Compound  System  Theory  Remark  Result
fully passivated Ge(100)-2×1 with one SH on each dimer atom along one side of the row and one H on each along the other  band of the bend of GeH bonded to three Ge (8 modes per cell) at the reacting site after the step S-H* + HfCl4 → S-HfCl3* + HCl, in-plane cell area of 1.3 nm²  r2SCAN+rVV10  not checked against measurements; the product may have lower forms  IR intensity per cell from the dynamic dipole normal to the surface 1.4 km/mol
clean Ru(0001)  band of the skeletal bend at C bonded to two C and three Ru (mixed with the Ru-C stretch of CH bonded to two C and Ru; bend of CH bonded to two C and Ru; one mode per cell) at the reacting site after the step C5H5* → C5H4* + H* (earlier: Cp is adsorbed alone), in-plane cell area of 1.0 nm²  r2SCAN+rVV10  not checked against measurements; the product may have lower forms  IR intensity per cell from the dynamic dipole normal to the surface 2.3 km/mol
α-cristobalite SiO2(101) with 4.9 single silanols per nm²  band of the bend of OH bonded to Hf and Si (one mode per cell) at the reacting site after the step O-HfI3* + H2O → O-HfI2(OH)* + HI (earlier: HfI4 binds at O-H and loses I as HI), 1.6 nm² cell  PBEsol  not checked against measurements; the product may have lower forms; rough, from few k-points  integrated IR absorption intensity per cell, summed over both in-plane polarisations 150 km/mol
hydroxylated (-111) surface of monoclinic HfO2 with 2.3 terminal OH/nm² and 2.3 bridging OH/nm²  band of the bend of OH bonded to two Hf (the highest in wavenumber of 5 such; one mode per cell) at the reacting site before the step O-H* + RuCp2 → O-Ru(C5H5)* + CpH, in-plane cell area of 1.3 nm²  rev-vdW-DF2  not checked against measurements  IR intensity per cell from the dynamic dipole normal to the surface 0.3 km/mol